Q: What does HSE06 give for Sn-site Mg (Mg_Sn) in cassiterite (stannic oxide) (charge 0, spin 1, about C2v symmetry, nucleus: O with 2 Sn at 2.03 Å and 1 Mg at 2.07 Å, 2.89 Å from the atom with the most spin, mean of 2 alike)?
A: The p-orbital spin population in the atom's PAW sphere is 0.036 electrons.

Task: estimate the HSE06 result for Si-site Fe (Fe_Si) in sinoite (disilicon dinitride oxide) (charge -1, spin 5/2, about C1 symmetry, nucleus: O with 1 Si at 1.58 Å and 1 Fe at 1.82 Å, 1.82 Å from the atom with the most spin).
Answer: p-orbital spin population in the atom's PAW sphere 0.129 electrons